Computed values

formula	space group	system	theory	remark	result
CsRbAg₂S₂	P4mm	-	PBEsol+D4	-	electron effective mass 0.21 m₀
Ba₂SiS₄ (barium orthothiosilicate)	P2₁/m	-	SevenNet-l3i5 (machine-learned potential)	-	average volume per atom 28.4 Å³ per atom
Mo2SSe2Te	R3m	-	MS0	-	electron effective mass 0.60 m₀
delta-Al₃Ni₂	-	uniaxial strain ε = -3% along [112̄0]	HSE06 hybrid DFT	-	N(E) within ~0.2 eV of EF 0.203 states/eV per atom; ΔE vs. the undeformed cell 8.529 meV atom⁻¹; longitudinal stress in uniaxial tension (+) or compression (−) -6.902 GPa
H₅NBr₂	Imm2	-	r2SCAN+D3(BJ)	-	average volume per atom 15.8 Å³ per atom
LaNiCuGa	R3m	-	r2SCAN meta-GGA	-	calculated bandgap 0.00 eV
Ba₃SrTa₂O₉	P3̄m1	under biaxial strain of -1.2% in the (101̄0) plane	TM	-	calculated smallest valence-to-conduction band gap at the same k-point 3.560 eV
Sr2CuAl	R3m	-	HSE06 hybrid DFT	without LO-TO splitting	highest-frequency Γ mode without LO–TO splitting 236 cm^-1